Calculated properties

[PBEsol] fluorite thoria, +5.4% shear, axes [001] and [110]: energy relative to the unstrained cell = 10.31 meV/atom, shear stress = 4.263 GPa
[PBEsol] TiSi3O8 (Cmmm), -1.6% isotropic strain within the (100) plane: lattice constant a = 6.070 Å, lattice constant b = 6.023 Å, lattice constant c = 5.431 Å, density = 4.350 g/cm³, mean distance to the nearest neighbour = 1.779 Å, shortest distance from Ti to its first shell of neighbours = 1.896 Å